First-principles data

CuMgMnGaO4 (space group I-4) by r2SCAN+U -> ΔHf -1.97 eV/atom
Li₉Ca₂MgOF₁₃ (space group #139) by r2SCAN -> ΔHf -3.37 eV/atom
Ta3SiBi2 (space group P1), no spin by r2SCAN+rVV10 -> ΔHf -0.22 eV/atom
ZnSi₂Bi₂ (space group #2) by r2SCAN+rVV10 -> ΔHf 0.07 eV/atom
BaOs₂O₆ (space group #162) by r2SCAN -> ΔHf -1.67 eV/atom
LuZrCo₂ (space group #225) by r2SCAN -> ΔHf -0.27 eV/atom
ErZrSbO₅ (space group #2) by r2SCAN -> ΔHf -3.10 eV/atom
InZr₃N₅ (space group #8) by r2SCAN -> ΔHf -1.34 eV/atom
Ba₂Sb₂Te₅ (space group #14) by r2SCAN -> ΔHf -1.00 eV/atom
RuWO₄ (space group #4) by r2SCAN -> ΔHf -1.78 eV/atom
GeIr2O7 (space group C2/c) by r2SCAN+rVV10 -> ΔHf -1.11 eV/atom
Ra5Pb2Po2Te2 (space group R-3m) by r2SCAN -> ΔHf -1.50 eV/atom